Relaxed structures from a DFT study of an O vacancy near the interface of Al2O3 on As-terminated In0.5Ga0.5As(001)

They can include metastable forms and reference structures, such as a clean host or a free molecule. Learned potentials proposed many of the starting structures, and made any amorphous part.

A reaction's end (Al58As56Ga24H6In24O80, charge +2), relaxed in r2SCAN:
248
Lattice="11.849 0 0 0 11.7451 0 -0.5169 -0.4714 31.2563" pbc="T T T"
As 0.9 0.693 0.236
As 4.131 4.695 0.235
As 7.96 2.067 0.274
As 8.119 7.744 0.26
As 10.633 4.807 0.42
H 5.244 5.709 0.45
As 0.654 6.479 0.542
As 3.458 9.316 0.633
As 9.61 9.695 0.644
In 11.797 2.725 1.568
In 5.789 8.71 1.55
Ga 2.636 11.429 1.604
In 5.723 2.899 1.703
Ga 8.529 -0.014 1.759
Ga 2.617 5.69 1.931
Ga 8.995 5.917 1.863
In 11.682 8.592 1.907
As 4.1 1.262 3.008
As 10.091 1.358 3.121
As 7.387 4.388 3.116
As 4.193 7.168 3.183
As 7.262 10.141 3.209
As 1.418 4.073 3.303
As 1.402 10.099 3.316
As 10.128 7.255 3.521
Ga 8.695 2.801 4.571
In 5.662 11.631 4.628
Ga 2.855 2.68 4.667
In 5.72 5.689 4.685
Ga 2.82 8.604 4.673
In 11.595 11.587 4.665
In 11.723 5.611 4.764
Ga 8.652 8.719 4.767
As 1.441 1.245 6.123
As 7.337 1.318 6.069
As 4.185 4.157 6.149
As 4.147 10.11 6.135
As 10.037 4.19 6.152
As 1.471 7.138 6.156
As 7.3 7.184 6.16
As 10.054 10.138 6.197
In 5.782 2.726 7.621
In 11.694 2.731 7.568
Ga 2.815 5.649 7.572
Ga 8.694 5.709 7.58
In 11.686 8.611 7.589
In 5.735 8.659 7.627
Ga 2.782 11.534 7.604
Ga 8.687 11.615 7.578
As 10.086 1.281 9.045
As 1.441 4.206 9.041
As 4.156 7.119 9.044
As 4.169 1.248 9.08
As 7.357 4.236 9.072
As 10.073 7.152 9.067
As 1.438 10.065 9.081
As 7.364 10.128 9.067
Ga 2.801 2.738 10.489
Ga 8.753 2.769 10.476
In 11.663 5.643 10.494
In 5.737 5.683 10.53
Ga 2.795 8.55 10.503
Ga 8.725 8.655 10.517
In -0.165 11.556 10.499
In 5.787 11.56 10.561
As 4.211 9.989 11.944
As 1.408 1.322 11.963
As 7.409 1.348 11.984
As 10.12 4.145 12.008
As 4.163 4.173 12.012
As 1.407 7.085 11.976
As 7.35 7.154 11.974
As 10.119 10.107 12.006
Ga 2.813 11.513 13.233
Ga 8.728 5.655 13.347
Ga 8.808 -0.072 13.419
Ga 2.726 5.582 13.426
In -0.164 8.566 13.437
In 5.828 2.78 13.489
In 5.787 8.579 13.517
In -0.152 2.719 13.561
As 4.191 1.154 14.722
As 1.476 10.138 14.741
As 7.499 10.177 14.807
As 4.054 7.033 14.879
As 10.019 7.068 14.85
As 7.443 4.286 15.003
As 10.161 1.27 15.143
As 1.402 4.186 15.112
Ga 2.719 2.379 16.247
Ga 2.918 8.787 16.205
In 5.733 11.44 16.242
Ga 8.872 8.739 16.271
In 5.814 5.816 16.369
Ga 8.819 2.878 16.517
In 11.561 5.74 16.48
In -0.07 11.374 16.497
As 4.538 3.543 17.525
As 0.824 7.922 17.487
As 6.67 8.01 17.495
As 2.216 0.409 17.651
As 7.293 1.369 17.748
As 4.7 9.569 17.78
As 10.7 9.404 17.919
H 8.263 0.316 18.224
As 10.059 4.498 18.299
H 1.152 7.627 18.942
Al 5.417 1.981 19.243
Al 3.179 4.353 19.158
O 9.652 -0.218 19.798
Al 1.307 0.648 19.781
O 1.568 4.538 19.812
O 6.908 5.971 19.809
O 4.777 0.524 19.907
Al -0.077 3.709 19.897
Al 6.957 7.934 19.894
O 0.092 1.933 19.959
Al 8.658 5.757 19.979
O 6.954 9.72 20.134
O 3.897 5.336 20.437
O 8.78 7.543 20.398
Al 10.562 0.957 20.641
O 9.33 2.336 20.616
O 6.205 2.876 20.603
Al 8.371 10.7 20.551
Al 5.677 10.964 20.608
H 3.157 1.017 20.79
Al 7.655 1.845 20.814
Al 5.537 5.872 20.884
O 0.615 11.399 21.011
O 7.195 0.188 21.094
Al 2.212 5.879 21.076
O 5.512 7.635 21.1
H 2.566 1.191 21.263
O 2.68 7.582 21.389
O 11.254 3.885 21.627
O 8.776 5.005 21.611
O 0.474 6.373 21.554
Al 9.8 8.257 21.704
O -0.357 8.803 21.872
O 9.132 9.9 21.926
O 4.686 10.211 21.947
Al 9.458 3.424 22.046
Al 4.165 8.434 21.994
O 10.526 0.805 22.425
Al 6.001 3.357 22.387
O 6.233 5.164 22.375
Al 1.11 7.871 22.351
Al 0.476 10.337 22.371
O 7.754 2.547 22.528
O 4.307 2.849 22.585
O 2.095 4.881 22.562
Al 0.27 5.03 22.672
Al 7.902 5.916 22.94
O 9.237 7.19 23.016
O 1.889 9.477 22.97
Al 2.763 3.396 23.09
Al 9.66 10.849 23.327
Al 11.414 1.954 23.431
O 1.232 2.588 23.392
Al 4.755 11.076 23.583
O 5.853 0.823 23.71
O 10.082 3.1 23.726
O 4.104 7.81 23.688
O 11.343 10.673 23.864
O 8.402 0.085 24.032
Al 7.418 1.576 24.045
O 1.251 7.358 24.057
O 3.496 0.602 24.156
O 7.052 7.084 24.236
O 6.173 3.174 24.278
O -0.376 5.234 24.333
O 8.295 4.888 24.396
O 6.079 10.082 24.363
Al 4.631 2.006 24.452
Al 2.553 8.653 24.549
O 8.977 9.479 24.557
Al 8.756 7.746 24.655
O 3.202 3.355 24.819
Al 5.355 7.215 24.78
O 3.725 10.038 24.825
O 0.001 1.387 25.033
Al 9.955 4.412 24.974
Al 7.645 10.512 24.987
Al 6.665 4.652 25.127
Al 1.496 2.404 25.349
O 5.091 5.504 25.264
Al 0.802 6.207 25.334
Al -0.161 -0.296 25.421
Al 3 -0.249 25.704
O 7.874 1.716 25.834
Al 3.61 4.691 25.946
O 9.577 6.959 25.943
O 1.345 10.754 25.921
O 2.433 5.925 25.97
Al 5.273 9.875 25.993
O 4.941 2.012 26.276
O 0.91 3.673 26.348
O 5.281 8.117 26.305
O 2.224 8.459 26.308
O 2.444 1.312 26.378
O 10.288 0.081 26.486
O 9.836 3.508 26.487
Al 9.501 1.714 26.638
O 7.059 10.261 26.61
Al 6.542 2.36 26.822
O 6.783 4.128 26.777
O 0.267 6.785 26.911
O 4.391 11.135 26.889
O 11.125 9.296 27.247
Al 10.537 7.598 27.273
Al 1.125 9.578 27.34
O 3.506 3.887 27.54
Al 2.115 7.009 27.509
Al 3.493 2.067 27.607
Al 5.187 7.646 28.049
Al 10.618 10.863 28.003
Al 1.08 3.68 28.072
O 3.825 6.541 28.249
O 8.455 8.469 28.309
Al 7.691 10.021 28.261
O 9.375 1.954 28.404
Al 9.682 3.733 28.363
Al 6.745 4.889 28.376
O 6.581 6.628 28.421
O 0.466 11.163 28.362
O 6.901 2.049 28.476
O 1.855 2.163 28.698
O 1.657 5.35 28.736
O 1.763 8.48 28.66
O 9.039 11.126 28.727
Al 4.749 11.234 28.662
O 11.335 4.131 28.758
O 8.453 4.951 28.778
O 4.692 9.184 28.78
O 4.472 1.357 28.931
O 10.341 6.786 28.862
O 6.546 11.176 29.022
Al 3.612 4.931 29.05
Al 8.442 6.887 29.115
Al 7.987 0.807 29.243
O 2.974 11.063 29.207
O 5.434 4.134 29.262
Al 1.543 0.472 29.381
Al -0.103 5.765 29.406
Al 3.051 9.3 29.597
Al 5.67 2.388 29.754
H 9.537 9.423 30.476

A reaction's end (Al58As56Ga24H6In24O80, charge +2), relaxed in r2SCAN:
248
Lattice="11.849 0 0 0 11.7451 0 -0.5169 -0.4714 31.2563" pbc="T T T"
As 0.92 0.712 0.238
As 4.135 4.691 0.208
As 7.965 2.056 0.272
As 8.123 7.742 0.252
As 10.649 4.817 0.405
H 5.248 5.709 0.409
As 0.673 6.487 0.517
As 3.473 9.334 0.632
As 9.615 9.694 0.643
In 11.804 2.739 1.573
In 5.799 8.713 1.557
Ga 2.651 11.444 1.609
In 5.731 2.913 1.707
Ga 8.536 -0.013 1.768
Ga 2.63 5.694 1.919
Ga 9.009 5.926 1.856
In 11.696 8.598 1.9
As 4.11 1.277 3.021
As 10.1 1.366 3.128
As 7.399 4.401 3.118
As 4.199 7.174 3.185
As 7.267 10.149 3.221
As 1.426 4.09 3.308
As 1.409 10.111 3.317
As 10.14 7.263 3.519
Ga 8.704 2.813 4.581
In 5.671 11.643 4.644
Ga 2.862 2.699 4.682
In 5.729 5.701 4.695
Ga 2.825 8.616 4.68
In 11.605 11.598 4.679
In 11.731 5.626 4.777
Ga 8.665 8.728 4.777
As 1.446 1.264 6.141
As 7.343 1.336 6.086
As 4.19 4.177 6.17
As 10.042 4.207 6.167
As 1.474 7.157 6.173
As 7.306 7.199 6.175
As 4.149 10.126 6.151
As 10.06 10.154 6.213
Ga 8.692 -0.11 7.6
In 5.79 2.745 7.645
In 11.697 2.751 7.591
Ga 2.817 5.672 7.597
Ga 8.697 5.726 7.603
In 11.691 8.631 7.615
In 5.74 8.677 7.645
Ga 2.787 11.555 7.628
As 4.174 1.271 9.108
As 10.087 1.306 9.073
As 1.438 4.232 9.07
As 7.359 4.259 9.105
As 4.156 7.145 9.072
As 10.072 7.173 9.094
As 1.44 10.088 9.111
As 7.362 10.152 9.091
Ga 2.808 2.771 10.519
Ga 8.755 2.792 10.516
In 11.656 5.665 10.532
Ga 2.797 8.576 10.541
Ga 8.722 8.681 10.546
In -0.164 11.584 10.532
In 5.732 5.707 10.564
In 5.786 11.578 10.599
As 1.418 1.349 11.99
As 7.403 1.372 12.022
As 1.407 7.104 12.015
As 7.335 7.191 12.007
As 4.208 10.014 11.998
As 10.116 10.134 12.036
As 4.153 4.212 12.059
As 10.113 4.175 12.06
Ga 2.817 -0.191 13.287
Ga 8.702 5.693 13.387
Ga 8.81 -0.046 13.458
In 5.819 2.808 13.526
Ga 2.714 5.617 13.498
In -0.158 8.6 13.466
In -0.117 2.761 13.594
In 5.779 8.6 13.581
As 4.175 1.208 14.786
As 1.471 10.173 14.79
As 10.011 7.111 14.873
As 7.481 10.217 14.859
As 7.393 4.341 15.041
As 4.035 7.071 14.974
As 10.179 1.314 15.143
As 1.433 4.192 15.196
In 5.719 -0.242 16.295
Ga 2.867 8.821 16.302
Ga 8.852 8.761 16.309
Ga 2.763 2.387 16.405
Ga 8.784 2.9 16.488
In 5.711 5.756 16.501
In 11.547 5.759 16.487
In -0.104 11.387 16.529
As 0.784 7.942 17.544
As 6.647 8.002 17.527
H 8.454 0.282 17.735
As 7.371 1.337 17.743
As 2.13 0.419 17.753
As 4.595 3.381 17.8
As 4.727 9.618 17.863
As 10.669 9.432 17.965
As 9.993 4.528 18.262
H 1.111 7.656 19
Al 3.053 4.469 19.056
H 3.94 0.259 19.299
O 1.445 4.671 19.729
O 9.58 -0.191 19.764
O 6.878 5.95 19.827
Al 1.412 0.936 19.95
O -0.041 1.973 19.904
Al -0.162 3.765 19.862
Al 6.952 7.879 19.915
O 4.573 0.504 20.024
Al 8.634 5.734 19.984
Al 7.491 1.766 20.163
O 6.966 9.645 20.176
H 2.638 2.203 20.398
Al 4.451 2.296 20.354
O 3.81 5.379 20.395
O 8.781 7.513 20.396
Al 10.383 1.088 20.537
O 9.129 2.373 20.541
Al 8.324 10.712 20.544
Al 5.638 10.829 20.529
O 6.149 2.833 20.626
O 7.059 0.2 20.917
Al 5.474 5.853 20.875
Al 2.124 5.895 21.055
O 5.464 7.612 21.093
O 1.046 -0.166 21.212
O 2.62 7.578 21.399
O 11.174 3.867 21.595
O 8.736 4.994 21.612
O 0.391 6.405 21.584
Al 9.828 8.266 21.671
O -0.33 8.9 21.845
O 9.119 9.901 21.89
O 4.676 10.172 21.93
Al 9.303 3.358 22.041
Al 4.12 8.404 21.994
O 4.247 2.869 22.13
O 10.508 0.806 22.304
Al 6.091 3.341 22.389
O 6.197 5.162 22.369
Al 1.069 7.887 22.381
Al 0.6 10.41 22.374
O 2.01 4.819 22.492
O 7.744 2.605 22.643
Al 0.184 5.016 22.639
Al 2.745 3.324 22.941
Al 7.888 5.928 22.925
O 9.275 7.182 22.989
O 1.919 9.443 23.016
Al 9.704 10.846 23.261
Al 11.402 1.927 23.354
O 1.244 2.514 23.358
Al 4.763 11.044 23.557
O 5.842 0.824 23.692
O 10.075 3.066 23.691
O 4.101 7.783 23.689
O 11.382 10.733 23.823
O 8.429 0.05 23.991
Al 7.446 1.514 23.994
O 3.514 0.581 24.131
O 1.226 7.338 24.072
O 5.982 3.196 24.239
O 7.071 7.124 24.188
O 11.439 5.207 24.319
O 6.103 10.082 24.343
O 8.252 4.877 24.385
O 9.033 9.468 24.527
Al 4.644 1.93 24.579
Al 8.794 7.739 24.622
Al 2.567 8.612 24.555
O 3.296 3.326 24.656
Al 5.383 7.223 24.764
O 3.745 10.02 24.817
Al 9.921 4.37 24.926
O -0.046 1.403 25.006
Al 7.687 10.476 24.959
Al 6.623 4.61 25.099
Al 1.479 2.379 25.271
O 5.102 5.527 25.269
Al 0.791 6.149 25.32
Al -0.16 -0.285 25.404
Al 2.999 -0.278 25.687
O 7.866 1.704 25.79
Al 3.607 4.667 25.862
O 2.445 5.915 25.928
O 9.578 6.956 25.93
O 1.341 10.762 25.924
Al 5.298 9.879 25.977
O 2.472 1.328 26.305
O 4.967 1.961 26.334
O 0.97 3.684 26.271
O 5.308 8.124 26.292
O 2.233 8.459 26.311
O 10.284 0.054 26.469
O 9.836 3.487 26.452
Al 9.509 1.694 26.597
O 7.087 10.264 26.584
O 6.782 4.093 26.749
Al 6.574 2.332 26.838
O 0.279 6.752 26.9
O 4.395 11.126 26.876
O 11.132 9.273 27.243
Al 10.552 7.573 27.253
Al 1.126 9.57 27.341
O 3.511 3.869 27.471
Al 2.123 6.997 27.483
Al 3.483 2.051 27.602
Al 1.091 3.673 28.009
Al 5.192 7.637 28.031
Al 10.614 10.84 27.989
O 3.826 6.534 28.224
Al 7.693 10.013 28.247
Al 9.682 3.717 28.323
Al 6.743 4.871 28.345
O 8.441 8.459 28.309
O 9.373 1.937 28.364
O 6.581 6.608 28.405
O 0.456 11.15 28.358
O 6.909 2.039 28.492
O 1.848 2.143 28.642
O 11.342 4.115 28.698
O 8.451 4.929 28.75
O 1.671 5.318 28.703
O 1.761 8.459 28.655
O 9.042 11.112 28.722
Al 4.745 11.22 28.653
O 10.339 6.764 28.842
O 4.691 9.172 28.769
O 4.459 1.343 28.936
Al 3.615 4.913 29
O 6.545 11.167 29.002
Al 8.439 6.871 29.098
Al 7.995 0.792 29.244
O 5.423 4.116 29.223
O 2.963 11.046 29.179
Al 1.538 0.459 29.37
Al -0.1 5.741 29.379
Al 3.05 9.283 29.586
Al 5.659 2.378 29.756
H 9.533 9.43 30.473

A reaction's end (Al58As56Ga24H6In24O80, charge +2), relaxed in r2SCAN:
248
Lattice="11.849 0 0 0 11.7451 0 -0.5169 -0.4714 31.2563" pbc="T T T"
As 0.91 0.705 0.231
As 4.14 4.692 0.212
As 8.118 7.742 0.249
As 7.966 2.064 0.275
As 10.64 4.808 0.407
H 5.255 5.705 0.425
As 0.663 6.481 0.532
As 3.463 9.325 0.627
As 9.609 9.69 0.646
In 11.796 2.73 1.574
In 5.787 8.71 1.561
Ga 2.638 11.435 1.607
In 5.723 2.902 1.713
Ga 8.532 -0.016 1.769
Ga 2.624 5.688 1.922
Ga 8.998 5.917 1.855
In 11.682 8.59 1.912
As 4.096 1.267 3.015
As 10.091 1.361 3.128
As 7.388 4.395 3.118
As 4.189 7.168 3.187
As 7.258 10.145 3.216
As 1.419 4.082 3.303
As 1.398 10.105 3.317
As 10.123 7.253 3.521
Ga 8.691 2.806 4.582
In 5.657 11.635 4.641
Ga 2.848 2.688 4.68
In 5.716 5.692 4.696
Ga 2.812 8.609 4.681
In 11.592 11.59 4.68
In 11.719 5.614 4.774
Ga 8.649 8.72 4.775
As 1.431 1.258 6.136
As 7.326 1.328 6.08
As 4.135 10.119 6.146
As 4.173 4.168 6.163
As 10.028 4.199 6.163
As 1.458 7.149 6.167
As 7.29 7.194 6.17
As 10.044 10.145 6.208
In 5.768 2.735 7.641
In 11.681 2.743 7.59
Ga 2.799 5.662 7.592
Ga 8.681 5.719 7.598
In 11.672 8.619 7.611
In 5.722 8.669 7.644
Ga 2.769 11.546 7.623
Ga 8.674 11.624 7.595
As 4.15 1.264 9.101
As 10.068 1.295 9.062
As 1.419 4.225 9.065
As 7.339 4.251 9.091
As 4.137 7.135 9.062
As 10.053 7.164 9.089
As 1.42 10.08 9.099
As 7.344 10.143 9.086
Ga 2.78 2.758 10.517
Ga 8.733 2.783 10.5
In 11.637 5.657 10.53
Ga 2.775 8.566 10.528
Ga 8.702 8.669 10.543
In 11.663 11.571 10.523
In 5.714 5.697 10.553
In 5.764 11.572 10.589
As 1.381 1.34 11.987
As 7.382 1.369 12.007
As 4.135 4.201 12.039
As 10.088 4.16 12.043
As 1.38 7.109 12.003
As 7.319 7.173 12
As 4.184 10.006 11.975
As 10.093 10.128 12.029
Ga 2.786 11.536 13.267
Ga 8.779 -0.052 13.447
Ga 8.687 5.67 13.385
In 5.801 2.804 13.514
Ga 2.691 5.608 13.465
In -0.184 8.599 13.471
In -0.175 2.738 13.596
In 5.755 8.591 13.555
As 4.158 1.192 14.745
As 1.436 10.183 14.786
As 7.468 10.199 14.838
As 4.013 7.064 14.926
As 9.989 7.092 14.866
As 7.376 4.324 15.047
As 1.392 4.189 15.141
As 10.127 1.288 15.176
In 5.68 11.461 16.25
Ga 2.718 2.388 16.324
Ga 8.834 8.747 16.299
Ga 2.865 8.823 16.253
Ga 8.773 2.907 16.521
In 5.706 5.797 16.461
In 11.551 5.757 16.475
In -0.095 11.417 16.57
As 0.777 7.94 17.513
As 6.619 8.022 17.512
As 2.156 0.45 17.729
As 4.417 3.608 17.658
As 7.268 1.374 17.787
As 4.668 9.617 17.828
As 10.657 9.416 17.943
H 8.215 0.274 18.191
As 9.997 4.536 18.275
H 1.1 7.638 18.964
Al 5.358 1.985 19.229
Al 3.039 3.937 19.505
O 9.639 -0.204 19.79
O 1.44 4.648 19.794
O 6.861 5.97 19.818
Al 1.521 0.969 19.946
O 0.035 1.99 19.941
Al -0.152 3.774 19.881
Al 6.912 7.933 19.903
Al 8.611 5.768 19.959
O 4.72 0.629 20.106
O 6.927 9.72 20.152
H 2.636 2.462 20.408
O 8.756 7.541 20.403
Al 10.489 1.055 20.55
Al 8.355 10.697 20.54
O 9.276 2.391 20.578
O 6.18 2.903 20.605
O 3.83 5.196 20.555
Al 5.637 10.971 20.604
Al 7.617 1.841 20.729
Al 5.46 5.847 20.865
Al 2.144 5.888 21.027
O 7.185 0.191 21.086
O 5.447 7.614 21.075
O 1.095 -0.113 21.226
O 2.648 7.57 21.375
O 11.199 3.917 21.63
O 8.729 5.011 21.597
O 0.405 6.438 21.568
H 4.217 2.01 21.711
Al 9.856 8.272 21.655
O -0.3 8.93 21.827
O 9.135 9.889 21.897
Al 9.425 3.441 22.033
Al 4.125 8.428 21.985
O 4.689 10.189 21.957
O 10.546 0.783 22.329
O 4.258 2.727 22.384
Al 6.082 3.389 22.367
O 6.203 5.179 22.376
Al 1.1 7.909 22.352
Al 0.635 10.437 22.368
O 7.749 2.537 22.51
O 2.002 4.842 22.528
Al 0.197 5.086 22.653
Al 7.903 5.957 22.915
Al 2.688 3.358 23.036
O 9.31 7.188 22.986
O 1.957 9.453 22.994
Al 9.724 10.847 23.259
Al 11.388 1.91 23.405
O 1.231 2.498 23.438
Al 4.778 11.04 23.578
O 5.863 0.82 23.707
O 10.057 3.067 23.705
O 4.115 7.791 23.683
O 11.408 10.725 23.832
O 8.456 0.069 23.996
Al 7.453 1.53 24.001
O 3.531 0.58 24.149
O 1.236 7.354 24.052
O 6.082 3.188 24.212
O 7.094 7.136 24.178
O -0.402 5.221 24.332
O 8.272 4.881 24.363
O 6.126 10.084 24.36
O 9.052 9.481 24.533
Al 4.656 1.947 24.552
Al 8.819 7.752 24.616
Al 2.586 8.618 24.55
O 3.329 3.365 24.692
Al 5.402 7.237 24.756
O 3.762 10.019 24.834
Al 9.933 4.394 24.949
Al 7.709 10.494 24.968
O -0.095 1.397 25.067
Al 6.653 4.625 25.099
Al 1.437 2.357 25.341
O 5.125 5.532 25.261
Al 0.799 6.189 25.319
Al -0.17 -0.314 25.428
Al 3.018 -0.275 25.698
O 7.89 1.72 25.787
Al 3.629 4.692 25.89
O 2.444 5.918 25.931
O 9.592 6.953 25.924
O 1.355 10.767 25.927
Al 5.322 9.884 25.992
O 2.482 1.326 26.324
O 4.984 1.988 26.313
O 0.958 3.678 26.312
O 5.328 8.125 26.291
O 2.236 8.456 26.303
O 10.269 0.028 26.488
O 9.847 3.497 26.462
Al 9.536 1.694 26.6
O 7.112 10.273 26.595
O 6.8 4.103 26.747
Al 6.591 2.339 26.836
O 0.281 6.769 26.901
O 4.419 11.138 26.881
O 11.144 9.279 27.246
Al 10.549 7.582 27.261
Al 1.139 9.57 27.34
O 3.523 3.882 27.489
Al 2.127 6.998 27.493
Al 3.501 2.064 27.606
Al 1.102 3.683 28.045
Al 5.204 7.64 28.03
Al 10.626 10.839 28.014
O 3.84 6.534 28.217
Al 9.696 3.717 28.34
Al 6.759 4.878 28.347
O 8.47 8.458 28.297
Al 7.713 10.013 28.258
O 9.395 1.935 28.367
O 6.596 6.615 28.402
O 0.473 11.156 28.357
O 6.929 2.041 28.488
O 1.869 2.151 28.659
O 11.352 4.119 28.725
O 1.676 5.338 28.713
O 1.779 8.467 28.652
Al 4.763 11.23 28.659
O 8.464 4.933 28.752
O 10.35 6.769 28.848
O 4.704 9.176 28.765
O 9.057 11.109 28.754
O 4.483 1.353 28.93
Al 3.634 4.922 29.017
O 6.56 11.166 29.009
Al 8.452 6.876 29.107
O 5.443 4.123 29.228
O 2.982 11.055 29.185
Al 8.01 0.794 29.254
Al 1.552 0.463 29.378
Al -0.095 5.75 29.398
Al 3.064 9.291 29.589
Al 5.682 2.384 29.759
H 9.542 9.422 30.48

A reaction's end (Al58As56Ga24H6In24O80, charge +2), relaxed in r2SCAN:
248
Lattice="11.849 0 0 0 11.7451 0 -0.5169 -0.4714 31.2563" pbc="T T T"
As 7.968 2.063 0.247
As 4.14 4.72 0.221
As 0.918 0.691 0.265
As 8.173 7.755 0.253
As 10.658 4.865 0.414
H 5.237 5.758 0.4
As 0.677 6.528 0.481
As 9.643 9.727 0.632
As 3.58 9.469 0.722
In 5.941 8.797 1.503
In 11.817 2.773 1.563
Ga 8.557 0.034 1.746
In 5.747 2.966 1.656
Ga 2.649 11.551 1.72
Ga 2.601 5.723 1.877
Ga 9.034 5.968 1.885
In 11.721 8.642 1.881
As 4.141 1.366 3.036
As 10.091 1.442 3.112
As 7.393 4.463 3.086
As 4.131 7.298 3.072
As 7.3 10.226 3.233
As 1.421 4.142 3.296
As 1.383 10.173 3.341
As 10.164 7.333 3.519
Ga 8.698 2.892 4.582
In 5.741 5.822 4.627
In 5.679 -0.037 4.651
In 11.592 -0.046 4.684
Ga 2.868 2.787 4.682
Ga 2.819 8.689 4.689
In 11.74 5.686 4.777
Ga 8.695 8.806 4.78
As 1.451 1.357 6.126
As 7.343 1.418 6.07
As 4.197 4.304 6.115
As 7.302 7.285 6.139
As 4.148 10.199 6.137
As 10.039 4.279 6.154
As 1.476 7.226 6.164
As 10.064 10.245 6.211
Ga 2.788 -0.1 7.617
Ga 8.694 -0.022 7.605
In 11.704 2.839 7.601
In 5.794 2.859 7.617
Ga 2.831 5.763 7.602
Ga 8.69 5.804 7.594
In 11.699 8.717 7.606
In 5.748 8.76 7.644
As 4.171 1.384 9.06
As 10.091 1.39 9.061
As 1.449 4.33 9.055
As 7.355 4.349 9.084
As 4.168 7.233 9.062
As 10.067 7.261 9.053
As 1.438 10.186 9.083
As 7.364 10.24 9.073
In -0.162 -0.081 10.54
Ga 2.818 2.865 10.519
Ga 8.758 2.883 10.508
In 11.659 5.776 10.517
Ga 2.799 8.686 10.524
Ga 8.727 8.763 10.536
In 5.792 -0.045 10.571
In 5.735 5.795 10.577
As 4.219 10.125 11.945
As 1.42 1.443 11.965
As 7.404 1.468 11.995
As 4.163 4.289 12.041
As 10.123 4.273 12.009
As 1.402 7.236 11.977
As 7.359 7.276 11.984
As 10.111 10.212 12.023
Ga 2.841 -0.08 13.267
Ga 2.709 5.73 13.445
Ga 8.723 5.765 13.381
Ga 8.791 0.032 13.451
In 5.855 2.91 13.549
In -0.172 8.697 13.502
In 5.806 8.721 13.541
In -0.136 2.851 13.568
As 4.202 1.295 14.756
As 4.06 7.191 14.843
As 1.523 10.272 14.767
As 10.015 7.181 14.879
As 7.459 10.324 14.861
As 7.412 4.462 15.023
As 10.154 1.399 15.098
As 1.402 4.332 15.095
Ga 2.925 8.88 16.242
Ga 2.845 2.662 16.307
Ga 8.823 8.838 16.297
In 5.679 -0.157 16.359
In -0.092 -0.214 16.502
Ga 8.747 2.967 16.49
In 5.608 5.833 16.454
In 11.552 5.824 16.516
As 0.82 8.021 17.47
As 6.647 8.021 17.495
As 2.214 0.601 17.588
As 4.663 3.657 17.578
H 8.465 0.345 17.718
As 7.362 1.386 17.765
As 4.723 9.622 17.825
As 10.707 9.52 17.897
As 10.053 4.495 18.268
H 1.161 7.772 18.926
Al 3.156 3.892 19.372
O 9.577 -0.289 19.736
Al 1.268 0.661 19.746
O 1.501 4.486 19.785
O 6.893 5.887 19.802
O -0.047 1.853 19.88
Al -0.103 3.648 19.872
Al 6.925 7.83 19.901
Al 8.645 5.682 19.973
O 4.608 0.377 20.205
Al 7.456 1.717 20.216
O 6.924 9.602 20.193
O 8.771 7.463 20.384
Al 10.379 0.972 20.541
O 9.134 2.287 20.539
O 3.86 5.197 20.486
Al 8.321 10.633 20.532
Al 4.431 2.03 20.558
O 6.102 2.781 20.684
Al 5.645 10.839 20.651
Al 5.497 5.737 20.86
O 0.724 11.301 20.944
O 7.15 0.145 21.002
Al 2.185 5.763 21.016
O 5.476 7.506 21.091
O 2.647 7.469 21.396
H 3.009 0.273 21.618
O 11.207 3.729 21.616
O 8.768 4.924 21.601
O 0.428 6.282 21.55
Al 9.796 8.184 21.679
O -0.355 8.73 21.85
O 9.128 9.833 21.89
Al 9.319 3.277 22.028
Al 4.145 8.297 22
O 4.708 10.044 22.013
H 2.647 0.544 22.21
O 10.489 0.742 22.325
Al 0.526 10.258 22.296
O 4.31 2.656 22.403
Al 6.112 3.277 22.432
O 6.231 5.09 22.389
Al 1.089 7.762 22.353
O 2.041 4.756 22.537
Al 0.218 4.92 22.624
O 7.762 2.537 22.654
Al 7.896 5.84 22.918
Al 2.762 3.263 22.982
O 9.233 7.113 22.996
O 1.891 9.375 22.979
Al 9.698 10.813 23.238
Al 11.407 1.88 23.339
O 1.269 2.414 23.362
Al 4.772 10.954 23.6
O 5.872 0.725 23.746
O 10.076 2.998 23.7
O 4.085 7.705 23.711
O 11.377 10.643 23.79
O 8.441 -0.021 24.026
Al 7.463 1.447 24.005
O 1.229 7.272 24.072
O 3.539 0.494 24.215
O 7.054 7.013 24.245
O 6.043 3.131 24.298
O -0.39 5.132 24.311
O 8.279 4.815 24.39
O 6.103 9.98 24.386
Al 4.654 1.883 24.521
Al 2.549 8.554 24.542
O 9.02 9.386 24.549
Al 8.768 7.662 24.634
O 3.257 3.254 24.721
Al 5.363 7.157 24.79
Al 9.938 4.304 24.914
O 3.734 9.935 24.858
O -0.049 1.331 24.994
Al 7.687 10.405 24.978
Al 6.644 4.593 25.105
Al 1.488 2.298 25.289
O 5.087 5.457 25.294
Al 0.796 6.084 25.313
Al -0.16 -0.363 25.364
Al 2.999 -0.354 25.725
O 7.894 1.646 25.797
Al 3.605 4.594 25.882
O 9.571 6.887 25.941
O 1.325 10.684 25.936
O 2.436 5.837 25.954
Al 5.295 9.807 26.007
O 4.952 1.901 26.323
O 0.95 3.587 26.301
O 5.306 8.053 26.332
O 2.212 8.382 26.318
O 2.439 1.235 26.36
O 10.307 -0.013 26.47
O 9.852 3.433 26.45
Al 9.534 1.632 26.58
O 7.081 10.225 26.613
Al 6.569 2.287 26.786
O 6.794 4.053 26.757
O 0.276 6.668 26.914
O 4.38 11.033 26.929
Al 10.558 7.506 27.239
O 11.133 9.2 27.261
Al 1.121 9.492 27.345
O 3.509 3.8 27.497
Al 2.129 6.923 27.48
Al 3.497 1.981 27.591
Al 1.087 3.591 28.03
Al 10.623 10.78 27.981
Al 5.199 7.565 28.058
O 3.827 6.468 28.245
Al 9.686 3.664 28.291
O 8.415 8.412 28.335
Al 7.689 9.969 28.263
O 9.385 1.883 28.358
O 6.909 1.971 28.446
Al 6.748 4.798 28.358
O 6.585 6.537 28.446
O 0.463 11.069 28.398
O 1.855 2.079 28.685
O 11.336 4.054 28.721
O 1.67 5.247 28.717
O 1.768 8.385 28.677
O 9.051 11.065 28.723
Al 4.75 11.157 28.69
O 8.457 4.863 28.766
O 10.327 6.712 28.833
O 4.695 9.084 28.833
O 4.456 1.275 28.948
Al 3.61 4.847 29.002
O 6.548 11.111 29.045
Al 8.436 6.813 29.078
Al 8.017 0.76 29.208
O 5.427 4.045 29.241
Al -0.098 5.697 29.338
O 2.974 10.972 29.251
Al 1.547 0.395 29.38
Al 3.049 9.202 29.602
Al 5.681 2.304 29.713
H 9.543 9.451 30.457
